Calculated properties

MgPd₅ in P-62m by HSE06 => E_form -0.41 eV/atom
LuRu₂RhB₂ in Cmmm by revTPSS (remark: doubtful: it includes the strain energy of another functional's geometry) => E_form -0.62 eV/atom
CuGa₂AsS₂ in I-4m2 by PBEsol => E_form -0.48 eV/atom
Cs₂SrCd₂S₄ in C2/m by WC => E_form -1.37 eV/atom
GaSeF in P2₁/m by SevenNet-0+D3(BJ) (machine-learned potential) => E_form -1.39 eV/atom
MgBe2SeS2 in Cc by r2SCAN => E_form -1.24 eV/atom
AgLa₂Y in P4mm by MACE-MPA-0 (machine-learned potential) => E_form -0.14 eV/atom
NaAgLi₂ZrO₄ in Cm by PBEsol => E_form -2.03 eV/atom